First-principles data

HISS gives InLiSe4Zn2 in I-42m an average volume per atom of 24 Å^3/atom.